First-principles data

With r²SCAN+SOC, we obtain for YNbSi (space group P4/nmm) a formation energy from the elements of -0.70 eV per atom.
Calculations on a neutral O vacancy (site 1 of 3) in Sr3IrO6 (space group P21/c) (40-atom cell) with HSE06 (remark: not the ground state) yield a calculated widest gap in the density of states around E_F of 0.502 eV, a calculated E_LUMO − E_HOMO of 0.502 eV, a net magnetic moment of the simulation cell (spin only) of 10 μ_B and a max. atomic spin moment m_s of 1.451 μ_B.
Calculations on cadmium polonide (110) (space group F-43m) (7.1 Å thick film) with r2SCAN yield a VBM depth below vacuum of 5.08 eV.
With PBEsol, we obtain for a neutral In vacancy (site 6 of 6) in In3NPSb (space group Cm) (36-atom cell) a density of electronic states g(E) within roughly 0.4 eV on either side of the Fermi level of 0.240 states/eV per atom.
Calculations on a P(Se) center (4-fold site) in Cd3PbSe2Te2 (space group Cm) (substituted fraction x = 1/8) with N12 yield a calculated E_LUMO − E_HOMO of 0.000 eV.
With LDA, we obtain for a Zn(Ga) center in GaAuSc (space group P-62m) (with 16.7% zinc) (remark: doubtful) a density of electronic states g(E) within roughly 0.4 eV on either side of the Fermi level of 0.395 states/eV per atom.
Calculations on a neutral Lu vacancy in LuPtSn (space group P31m) (27-atom cell, from the pure elements) with HSE06 (remark: doubtful: it includes the strain energy of another functional's geometry) yield a defect formation enthalpy ΔH_f of 3.80 eV.
With HSE06, we obtain for a neutral V(Ir) center (5-fold site) in Ir2LaGeP (space group P4/nmm) (vs. pure elements, 30 atoms/cell) (remark: doubtful: it includes the strain energy of another functional's geometry) a defect formation enthalpy ΔH_f of 1.53 eV.